Computed values

- CsYSeS in P-3m1: r2SCAN+rVV10 shifted to the HSE06 gap refractive index n (λ → ∞) 2.22, high-frequency dielectric constant ε<sub>∞</sub> 4.93, refractive index n (λ = 589 nm) 2.34, birefringence Δn at long wavelengths 0.049, refractive-index anisotropy at 589 nm 0.066, Abbe no. 13
- EuAg<sub>2</sub>Si<sub>2</sub> in I4/mmm, No. 139: r²SCAN C<sub>11</sub> 147 GPa, C<sub>12</sub> 36.9 GPa, C<sub>13</sub> 61.9 GPa, C<sub>33</sub> 156 GPa, C<sub>44</sub> 60.0 GPa, C<sub>66</sub> 42.3 GPa